First-principles data

The (100) surface of CoTe3 in P21/c (slab: large) was studied in r²SCAN, where its COOH adsorption energy (r2SCAN) equals 0.10 eV, its HCOO adsorption energy (r2SCAN) equals 0.07 eV and its E_ads(COOH) − E_ads(HCOO) (r2SCAN) equals 0.04 eV.
GeTe in Pnma was studied in HSE06 with spin-orbit coupling, where its minimum direct gap minus fundamental gap from HSE06 with spin-orbit coupling equals 0.29 eV and its decrease in the HSE06 bandgap on including SOC equals 0.06 eV.